First-principles data

Formula & Symmetry & System & Theory & Result & experiment \\
\hline
LuZrH3 & R-3m & - & r2SCAN & crystal density 7.80 g/cm^3; decomposition energy ΔE$_d$ (compound minus competing phases) 64 meV per atom; cohesive energy per atom 3.99 eV per atom; density of states at the Fermi energy 0.33 per eV per atom & - \\
Ba$_2$NiTeO$_6$ & Fm$\bar{3}$m, no. 225 & - & r2SCAN & crystal density 6.94 g/cm^3; decomposition energy ΔE$_d$ (compound minus competing phases) 12 meV per atom; cohesive energy per atom 4.91 eV per atom & - \\
double perovskite Ca$_2$CrSbO$_6$ & - & - & r²SCAN+U & crystal density 5.06 g/cm^3; decomposition energy ΔE$_d$ (compound minus competing phases) -13 meV per atom & - \\
CaPbEu2Se4 & Pmmm & - & r2SCAN & crystal density 6.31 g/cm^3; decomposition energy ΔE$_d$ (compound minus competing phases) 15 meV per atom; cohesive energy per atom 4.32 eV per atom; density of states at the Fermi energy 0.03 per eV per atom & - \\
SrCa$_2$Mn$_6$N$_6$ & R$\bar{3}$, no. 148 & - & r²SCAN+rVV10 & crystal density 4.98 g/cm^3; decomposition energy ΔE$_d$ (compound minus competing phases) 65 meV per atom; cohesive energy per atom 4.48 eV per atom & - \\
LaSBr & P21/c & - & r2SCAN & crystal density 4.61 g/cm^3; decomposition energy ΔE$_d$ (compound minus competing phases) -15 meV per atom; cohesive energy per atom 5.19 eV per atom & LaSBr (CeSI type, orthorhombic, Pbca): density = 4.72 g/cm³ (X-ray density) \\
Cr$_3$Pt & Cmcm, no. 63 & - & r2SCAN & crystal density 10.20 g/cm^3; decomposition energy ΔE$_d$ (compound minus competing phases) 118 meV per atom; cohesive energy per atom 4.16 eV per atom; density of states at the Fermi energy 0.80 per eV per atom & - \\
Ta$_4$GeAs$_3$ & Pmmn, no. 59 & NM calculation & r2SCAN & crystal density 12.10 g/cm^3; cohesive energy per atom 5.91 eV per atom; density of states at the Fermi energy 0.39 per eV per atom & - \\
ScTaBe$_2$B$_2$ & P$\bar{3}$m1, no. 164 & - & r2SCAN & crystal density 6.83 g/cm^3; decomposition energy ΔE$_d$ (compound minus competing phases) 91 meV per atom; cohesive energy per atom 5.87 eV per atom; density of states at the Fermi energy 0.35 per eV per atom & - \\
Heusler Co$_2$TiSi & - & - & r2SCAN & crystal density 6.90 g/cm^3; decomposition energy ΔE$_d$ (compound minus competing phases) -98 meV per atom; cohesive energy per atom 5.39 eV per atom; density of states at the Fermi energy 0.20 per eV per atom & - \\
GdRh3C & Pm-3m & - & r2SCAN & crystal density 10.98 g/cm^3; cohesive energy per atom 6.09 eV per atom; density of states at the Fermi energy 0.11 per eV per atom & - \\
NbVOF5 & P1 & - & r²SCAN+U & crystal density 4.01 g/cm^3 & - \\
NaBeF3 & P212121 & - & r²SCAN+rVV10 & crystal density 2.61 g/cm^3; decomposition energy ΔE$_d$ (compound minus competing phases) 24 meV per atom; cohesive energy per atom 4.87 eV per atom & - \\
Al$_2$SnO$_4$ & Ama2, no. 40 & - & r²SCAN+rVV10 & crystal density 4.06 g/cm^3; decomposition energy ΔE$_d$ (compound minus competing phases) 108 meV per atom; cohesive energy per atom 5.91 eV per atom & - \\
RbFe$_2$Br$_7$ & C2, no. 5 & - & r²SCAN+rVV10 & crystal density 3.92 g/cm^3; cohesive energy per atom 3.08 eV per atom & - \\
Li$_3$PtGe & P$\bar{6}$, no. 174 & - & r2SCAN & crystal density 6.29 g/cm^3; cohesive energy per atom 3.16 eV per atom; density of states at the Fermi energy 0.36 per eV per atom & - \\
Ba$_5$TlGe$_2$ & I4/mcm, no. 140 & - & r2SCAN & crystal density 5.27 g/cm^3 & - \\
Pt2SnSi2 & P63/mmc & - & r2SCAN & crystal density 10.64 g/cm^3; decomposition energy ΔE$_d$ (compound minus competing phases) -23 meV per atom; cohesive energy per atom 5.37 eV per atom; density of states at the Fermi energy 0.27 per eV per atom & - \\
Li2CrVO4 & R-3m & - & r²SCAN+U & crystal density 4.25 g/cm^3; decomposition energy ΔE$_d$ (compound minus competing phases) 1 meV per atom & - \\
RhSn$_4$ & R$\bar{3}$m, no. 166 & - & PBE & crystal density 7.62 g/cm^3; decomposition energy ΔE$_d$ (compound minus competing phases) 79 meV per atom; cohesive energy per atom 3.86 eV per atom; density of states at the Fermi energy 0.61 per eV per atom & - \\
CaNi$_2$Cl$_6$ & Fddd, no. 70 & - & r²SCAN+U & crystal density 3.05 g/cm^3; decomposition energy ΔE$_d$ (compound minus competing phases) 57 meV per atom & - \\
W$_4$Co$_2$Ni$_3$Be$_3$ & Amm2, no. 38 & - & r2SCAN & crystal density 12.84 g/cm^3; decomposition energy ΔE$_d$ (compound minus competing phases) 115 meV per atom; cohesive energy per atom 5.67 eV per atom; density of states at the Fermi energy 0.65 per eV per atom & - \\
NbTe$_3$Br$_6$ & P$\bar{1}$, no. 2 & - & r²SCAN+rVV10 & crystal density 4.97 g/cm^3; decomposition energy ΔE$_d$ (compound minus competing phases) 37 meV per atom; cohesive energy per atom 2.94 eV per atom; density of states at the Fermi energy 0.12 per eV per atom & - \\
RbNaO & P4/nmm, no. 129 & - & PBEsol & crystal density 3.90 g/cm^3 & - \\
LaCu$_2$Si$_2$ & I4/mmm, no. 139 & - & r2SCAN & crystal density 6.28 g/cm^3; cohesive energy per atom 4.83 eV per atom; density of states at the Fermi energy 0.28 per eV per atom & - \\
AgVF$_6$ & R$\bar{3}$, no. 148 & - & r2SCAN & crystal density 4.07 g/cm^3; decomposition energy ΔE$_d$ (compound minus competing phases) -62 meV per atom; cohesive energy per atom 4.16 eV per atom & - \\
PbCoTc2O6 & R3 & - & r²SCAN+U & crystal density 7.88 g/cm^3; decomposition energy ΔE$_d$ (compound minus competing phases) 90 meV per atom & - \\
ScHfTi$_2$N$_5$ & Cm, no. 8 & - & r2SCAN & crystal density 6.22 g/cm^3; cohesive energy per atom 6.69 eV per atom & - \\
V$_2$O$_5$ & C2/m, no. 12 & - & r²SCAN+U & crystal density 3.38 g/cm^3; decomposition energy ΔE$_d$ (compound minus competing phases) 8 meV per atom & V2O5 (Pmmn): density = 3367 kg/m³ (298 K) \\
Fe5Co4Sn & R-3m & - & r2SCAN & crystal density 8.46 g/cm^3; decomposition energy ΔE$_d$ (compound minus competing phases) 163 meV per atom; cohesive energy per atom 4.57 eV per atom; density of states at the Fermi energy 0.66 per eV per atom & - \\
Sr3Re2O9 & R-3m & - & PBE & crystal density 7.12 g/cm^3; decomposition energy ΔE$_d$ (compound minus competing phases) 20 meV per atom; cohesive energy per atom 5.76 eV per atom; density of states at the Fermi energy 0.33 per eV per atom & - \\
NaNiO$_2$ & C2/c, no. 15 & - & r²SCAN+U & crystal density 4.83 g/cm^3; decomposition energy ΔE$_d$ (compound minus competing phases) 15 meV per atom & NaNiO2 (monoclinic low-temperature form, C2/m): density = 4.72 g/cm³ \\